Calculated properties

When a 2D sheet of Ni2SbPS6 in P31m, No. 157 (2 layers) is calculated with rev-vdW-DF2, the average nearest-neighbor distance ⟨d_NN⟩ is 2.224 Å, the thickness d from the bottommost to the topmost atom is 9.675 Å and the average spacing between adjacent layers is 6.268 Å.
When the CdSiNSb(11-20) surface in P3m1, No. 156 (7.8 Å film) is calculated with r2SCAN, the average nearest-neighbor distance ⟨d_NN⟩ is 2.020 Å, the slab thickness between the outermost nuclei is 6.862 Å and the smallest interatomic separation is 1.627 Å.
When a 2D sheet of ScGe2SbSe5 in P3m1, No. 156 (1 layer) is calculated with rev-vdW-DF2, the average nearest-neighbor distance ⟨d_NN⟩ is 2.760 Å, the thickness d from the bottommost to the topmost atom is 13.13 Å and the a is 3.966 Å.
When the GaNbSi2(001) surface in P21, No. 4 (10.0 Å film) is calculated with PBEsol, the average nearest-neighbor distance ⟨d_NN⟩ is 2.510 Å, the slab thickness between the outermost nuclei is 9.239 Å and the smallest interatomic separation is 2.445 Å.
When the (11-20) surface of CuAgBr2 in R3m (8.1 Å film) is calculated with PBEsol, the average nearest-neighbor distance ⟨d_NN⟩ is 2.453 Å, the slab thickness between the outermost nuclei is 6.517 Å and the smallest interatomic separation is 2.305 Å.
We ran PBE on the aluminium orthovanadate(100) surface in I-4m2, No. 119 (5.5 Å film) and found that its average nearest-neighbor distance ⟨d_NN⟩ is 1.775 Å, its slab thickness between the outermost nuclei is 5.423 Å and its smallest interatomic separation is 1.593 Å.
When a slab model of the (10-10) surface of AuCuSn2 (about 7 Å thick, with Sb for the outermost Sn) is calculated with PBEsol, the average nearest-neighbor distance ⟨d_NN⟩ is 2.615 Å, the thickness d from the bottommost to the topmost atom is 5.953 Å and the minimum distance d_min from a substitution site to any atom in the rest of the slab is 2.687 Å.
When the (010) surface of RbPbI3 in Pnma (9.5 Å film) is calculated with PBEsol, the average nearest-neighbor distance ⟨d_NN⟩ is 3.154 Å, the slab thickness between the outermost nuclei is 7.477 Å and the smallest interatomic separation is 2.997 Å.
We ran PBE on a slab model of the (11-20) surface of MgAl (about 9 Å thick ({110} on the underlying cubic axes), with Pb for the outermost Mg) and found that its average nearest-neighbor distance ⟨d_NN⟩ is 2.858 Å, its thickness d from the bottommost to the topmost atom is 8.138 Å and its minimum distance d_min from a substitution site to any atom in the rest of the slab is 3.076 Å.
We ran PBEsol on the Cd2ZnS2Se(100) surface in Imm2, No. 44 (8.1 Å film) and found that its average nearest-neighbor distance ⟨d_NN⟩ is 2.375 Å, its slab thickness between the outermost nuclei is 6.548 Å and its smallest interatomic separation is 2.248 Å.
When the (010) surface of IrNiSi2 in Pmc21 (6.0 Å film) is calculated with PBE, the average nearest-neighbor distance ⟨d_NN⟩ is 2.299 Å, the slab thickness between the outermost nuclei is 4.836 Å and the smallest interatomic separation is 2.298 Å.
We ran PBEsol on a (001) film of NaCl (about 14 Å thick, with Li for the outermost Na) and found that its average nearest-neighbor distance ⟨d_NN⟩ is 2.612 Å, its thickness d from the bottommost to the topmost atom is 10.96 Å and its minimum distance d_min from a substitution site to any atom in the rest of the slab is 2.450 Å.
When the (110) surface of rutile TiO2 in P42/mnm (13.0 Å film) is calculated with PBEsol, the average nearest-neighbor distance ⟨d_NN⟩ is 1.866 Å, the slab thickness between the outermost nuclei is 12.51 Å and the smallest interatomic separation is 1.792 Å.
When the MoGeSi(110) surface in I4mm, No. 107 (4.6 Å film) is calculated with PBEsol, the average nearest-neighbor distance ⟨d_NN⟩ is 2.514 Å, the slab thickness between the outermost nuclei is 2.566 Å and the smallest interatomic separation is 2.463 Å.
We ran r2SCAN on the rock salt zirconium(III) nitride(001) surface (20.5 Å film) and found that its average nearest-neighbor distance ⟨d_NN⟩ is 2.255 Å, its slab thickness between the outermost nuclei is 18.43 Å and its smallest interatomic separation is 2.145 Å.
We ran PBE on the Si4C3Ge(010) surface in Cm, No. 8 (6.4 Å film) and found that its average nearest-neighbor distance ⟨d_NN⟩ is 1.902 Å, its slab thickness between the outermost nuclei is 6.737 Å and its smallest interatomic separation is 1.785 Å.
We ran PBE on the BeZn4Se5(100) surface in I-4m2, No. 119 (5.9 Å film) and found that its average nearest-neighbor distance ⟨d_NN⟩ is 2.370 Å, its slab thickness between the outermost nuclei is 4.343 Å and its smallest interatomic separation is 2.191 Å.
We ran PBE on the HfZr2CN2(010) surface in Immm, No. 71 (6.9 Å film) and found that its average nearest-neighbor distance ⟨d_NN⟩ is 2.235 Å, its slab thickness between the outermost nuclei is 4.691 Å and its smallest interatomic separation is 2.180 Å.
We ran PBEsol on the calcium digermanide(11-20) surface in P63mc, No. 186 (6.0 Å film) and found that its average nearest-neighbor distance ⟨d_NN⟩ is 2.633 Å, its slab thickness between the outermost nuclei is 4.456 Å and its smallest interatomic separation is 2.464 Å.
When a 2D sheet of TaMoSe4 in Cm, No. 8 (2 layers) is calculated with PBE+D3(BJ), the average nearest-neighbor distance ⟨d_NN⟩ is 2.554 Å, the thickness d from the bottommost to the topmost atom is 9.625 Å and the average spacing between adjacent layers is 6.245 Å.
We ran PBEsol on the Cd2Mn3Te5(11-20) surface in R3m, No. 160 (4.5 Å film) (remark: not the ground state) and found that its average nearest-neighbor distance ⟨d_NN⟩ is 2.662 Å, its slab thickness between the outermost nuclei is 2.886 Å and its smallest interatomic separation is 2.637 Å.
When the Co2ZrSi2(100) surface in I4/mmm, No. 139 (5.6 Å film) is calculated with PBEsol, the average nearest-neighbor distance ⟨d_NN⟩ is 2.321 Å, the slab thickness between the outermost nuclei is 3.984 Å and the smallest interatomic separation is 2.170 Å.
When the alpha-cristobalite silicon(IV) oxide(001) surface in P43212, No. 96 (7.1 Å film) is calculated with PBE, the average nearest-neighbor distance ⟨d_NN⟩ is 1.589 Å, the slab thickness between the outermost nuclei is 6.306 Å and the smallest interatomic separation is 1.527 Å.
When the Sc2AlN3(100) surface in Cmc21, No. 36 (10.6 Å film) is calculated with PBEsol, the average nearest-neighbor distance ⟨d_NN⟩ is 1.965 Å, the slab thickness between the outermost nuclei is 8.719 Å and the smallest interatomic separation is 1.902 Å.
We ran PBE+D3(BJ) on a 2D sheet of beta-triniobium octabromide (1 layer) and found that its average nearest-neighbor distance ⟨d_NN⟩ is 2.625 Å, its thickness d from the bottommost to the topmost atom is 3.748 Å and its a is 7.063 Å.
When the (11-20) surface of Si2CGe in R3m (6.7 Å film) is calculated with PBEsol, the average nearest-neighbor distance ⟨d_NN⟩ is 2.006 Å, the slab thickness between the outermost nuclei is 6.711 Å and the smallest interatomic separation is 1.832 Å.
We ran PBEsol on the InBAsP(100) surface in Pmn21, No. 31 (7.4 Å film) and found that its average nearest-neighbor distance ⟨d_NN⟩ is 2.107 Å, its slab thickness between the outermost nuclei is 6.304 Å and its smallest interatomic separation is 1.887 Å.
When the (001) surface of Ag2Al3 in C2/m (10.0 Å film) is calculated with PBE, the average nearest-neighbor distance ⟨d_NN⟩ is 2.676 Å, the slab thickness between the outermost nuclei is 8.266 Å and the smallest interatomic separation is 2.647 Å.
When the Ga3P2Sb(010) surface in Imm2, No. 44 (18.2 Å film) is calculated with PBE, the average nearest-neighbor distance ⟨d_NN⟩ is 2.427 Å, the slab thickness between the outermost nuclei is 16.66 Å and the smallest interatomic separation is 2.381 Å.
When the (110) surface of KHg2 in Imma (10.8 Å film) is calculated with r2SCAN, the average nearest-neighbor distance ⟨d_NN⟩ is 3.211 Å, the slab thickness between the outermost nuclei is 10.08 Å and the smallest interatomic separation is 3.035 Å.
When the PdPtS2(110) surface in Pmm2, No. 25 (12.1 Å film) is calculated with PBEsol, the average nearest-neighbor distance ⟨d_NN⟩ is 2.273 Å, the slab thickness between the outermost nuclei is 10.34 Å and the smallest interatomic separation is 2.225 Å.
When the EuZn2PAs(11-20) surface in P3m1, No. 156 (4.1 Å film) is calculated with PBEsol, the average nearest-neighbor distance ⟨d_NN⟩ is 2.489 Å, the slab thickness between the outermost nuclei is 2.508 Å and the smallest interatomic separation is 2.342 Å.